Simulation summary

- YAc3O6 (R-3): r²SCAN minimum yttrium–oxygen bond distance d_min 2.29 Å, minimum actinium–oxygen bond distance d_min 2.48 Å
- Zr3NbZn2 (Cmmm): r²SCAN minimum zirconium–niobium bond distance d_min 2.91 Å, minimum zirconium–zinc bond distance d_min 2.91 Å
- Rb3MoH7 (Fmm2): r²SCAN minimum molybdenum–hydrogen bond distance d_min 1.77 Å, minimum rubidium–hydrogen bond distance d_min 2.74 Å
- RbCaICl2 (P4/mmm): r2SCAN+rVV10 minimum calcium–chlorine bond distance d_min 2.67 Å, minimum calcium–iodine bond distance d_min 3.08 Å, minimum rubidium–iodine bond distance d_min 3.78 Å
- CuSe2 (Pnnm): r²SCAN shortest Se–Se distance 2.34 Å, minimum copper–selenium bond distance d_min 2.55 Å
- MgCo2 (P63/mmc, No. 194): r²SCAN shortest Co–Co distance 2.35 Å, minimum magnesium–cobalt bond distance d_min 2.81 Å
- Ti5Si (R32, No. 155): r²SCAN shortest Ti–Ti distance 2.67 Å, minimum titanium–silicon bond distance d_min 2.70 Å
- CuZn3 (P63/mmc, No. 194): r²SCAN minimum copper–zinc bond distance d_min 2.61 Å